Simulation summary

Compound; Symmetry; System; Theory; Remark; Surface energy [J/m²]
intermetallic Ir5Pt(100) slab; Cmmm, no. 65; film thickness 3.8 Å; HSE06; doubtful: it includes the strain energy of another functional's geometry; 3.0
intermetallic Rh2Pd(0001) slab; P-3m1, no. 164; film thickness 6.6 Å; HSE06; doubtful: it includes the strain energy of another functional's geometry; 2.5
CoTi2Ge2 (cobalt titanium germanide); P4/mbm, no. 127; (100) surface, film thickness 12.1 Å; r²SCAN; -; 1.9
intermetallic YbHg2(10-11) slab; P6/mmm, no. 191; film thickness 10.6 Å; HSE06; doubtful: it includes the strain energy of another functional's geometry; 0.6
intermetallic Cu2InSn(001) slab; Pmmn, no. 59; film thickness 7.1 Å; HSE06; doubtful: it includes the strain energy of another functional's geometry; 0.8
Ti4InSbN2(11-20) slab; P-6m2, no. 187; film thickness 7.9 Å; PBEsol; -; 1.7
Ni2Se3 (nickel selenide); R-3c, no. 167; (10-11) surface, film thickness 7.5 Å; HSE06; doubtful: it includes the strain energy of another functional's geometry; 0.6
zirconium carbosulfide MAX phase(11-20) slab; P63/mmc, no. 194; film thickness 6.8 Å; r²SCAN; -; 2.3
ZrNiGe half-Heusler(110) slab; -; film thickness 4.1 Å; PBEsol; -; 2.2
Ba4SiGe(11-20) slab; R-3m, no. 166; film thickness 5.5 Å; SevenNet-l3i5 (machine-learned potential); -; 0.2
KCNS; Pbcm; (010) surface, 9.9 Å film; PET-OMat-S (machine-learned potential); -; 0.1
intermetallic Ni3Cu2(10-11) slab; R-3m, no. 166; film thickness 6.4 Å; r²SCAN; doubtful; 2.2
intermetallic ThNiPb(110) slab; F-43m, no. 216; film thickness 9.3 Å; TM; doubtful: it includes the strain energy of another functional's geometry; 1.5
intermetallic RuIr2Co(110) slab; P4/mmm, no. 123; film thickness 3.8 Å; optPBE-vdW; doubtful: it includes the strain energy of another functional's geometry; 3.0
Rb2MnHgCl6 (rubidium manganese mercury chloride); Fm-3m, no. 225; (100) surface, film thickness 14.4 Å; r2SCAN+rVV10; not the ground state; 0.4
intermetallic CaAu2AgZn2(11-20) slab; P-3m1, no. 164; film thickness 8.9 Å; LDA; doubtful: it includes the strain energy of another functional's geometry; 1.5